DFT results

formula	space group	system	method	remark	result
TiW2Mn	P4/nmm	-	DFT-LDA	-	density of states within about 0.4 eV of the Fermi level 0.631 states/eV per atom
triclinic Mo₁₃Ta₂	P-1	neutral Ta_Mo defect (site 1 of 7), calculated in a cell of 30 atoms	DFT (PBEsol)	-	density of states within about 0.4 eV of the Fermi level 0.543 states/eV per atom
AlHfNbO6	P42nm	(100) surface, 7.0 Å film	HISS+SOC	-	theoretical band gap 4.87 eV
tetragonal AlCuSe₂	P4₂/m	(101) slab, slab thickness = 12.5 Å	HSE06 hybrid DFT	-	electron affinity 3.07 eV
Nb4NiAs	P4/mcc	(101) surface, 5.8 Å film	HSE06 hybrid DFT	-	work function 3.96 eV
fluorite-type In₂Pt	-	Rh_In defect, 1 in every 16 substituted	SCAN	doubtful	density of states within about 0.4 eV of the Fermi level 0.346 states/eV per atom
rhombohedral WCrN₂	R3m	-	r2SCAN+rVV10	not the ground state	magnetic moment 0.74 μB/atom
cubic CuAu₃	Pm-3m	Pd_Cu defect, dopant: Pd, 6.25%	DFT (PBEsol)	-	density of states within about 0.4 eV of the Fermi level 0.264 states/eV per atom
orthorhombic Cu₃Au₅	Cmmm	Cd_Au defect (site 1 of 3), 1 in every 20 substituted	HSE06 hybrid DFT	-	substitution energy -0.32 eV
Ti4Ga5Sn	P4/m	(110) surface, 9.0 Å film	r2SCAN meta-GGA	-	work function 3.68 eV
alpha′-InAg₃	Pm-3m	-	HSE06 hybrid DFT	doubtful: it includes the strain energy of another functional's geometry	formation energy -0.06 eV/atom
triclinic Bi₃Sb₃S₄Te₅	P1	sheet, 2-layer	sX-LDA	-	theoretical band gap 0.54 eV
triclinic Sn₃Ge₃Se₅Te	P1	neutral Te_Sn defect (next to 5 Se and 1 Te), 36-atom cell, μi = μi(pure element)	PET-OMat-S (machine-learned potential)	-	formation energy 1.47 eV
tetragonal ThNI	P4/nmm	-	HSE06+D3(BJ)	-	theoretical smallest direct gap 3.741 eV
rhombohedral Ru₂BiLaO₆	R3	-	r2SCAN meta-GGA	doubtful: the average over energy may be far from the value at the Fermi level itself, and can even change the other way	density of states within about 0.4 eV of the Fermi level 0.737 states/eV per atom
cubic ZnAu	P2₁3	(001) slab, slab thickness = 7.5 Å	r2SCAN meta-GGA	-	mean distance to the nearest neighbour 2.565 Å; distance between the film's outermost nuclei 5.684 Å; shortest distance between two atoms 2.539 Å
triclinic Ga₄In₃As₇	P1	neutral V_Ga defect (site 4 of 4), 28-atom cell, μi = μi(pure element)	optB86b-vdW	doubtful: it includes the strain energy of another functional's geometry	formation energy 2.81 eV
ThCr2Si2-type SrCo2Si2	I4/mmm	neutral Co vacancy, 25-atom cell, from the pure elements	GAM	doubtful: it relaxed to a cell whose proportions differ from the given one's by over 8%	formation energy 1.14 eV
tetragonal Fe₃Ti₂Sc	P4/mmm	-	MACE-MPA-0 (machine-learned potential)	-	shear modulus (Hill average) 79.40 GPa; Young's modulus (Hill average) 202.4 GPa; elastic constant C11 299.7 GPa; elastic constant C12 82.54 GPa; elastic constant C13 81.93 GPa; elastic constant C33 258.5 GPa
tetragonal InK₄Br₅	I4/m	(001) slab, slab thickness = 9.8 Å	MS-B86bl	-	ionization potential 4.97 eV
monoclinic Sn₂ZrSe₃Te₃	Cm	-	rVV10	-	volume 29.5 Å³/atom
orthorhombic Al₂AuTi₃	Cmmm	(100) slab, slab thickness = 5.8 Å	DFT (PBEsol)	-	work function 4.06 eV
cubic CoLiNa₂H₆	Fm-3m	(110) slab, slab thickness = 4.9 Å	HSE06 hybrid DFT	-	theoretical band gap 4.28 eV
monoclinic Cd₂Pb₄TeSe₅	C2	-	DFT (PBEsol)	-	formation energy -0.47 eV/atom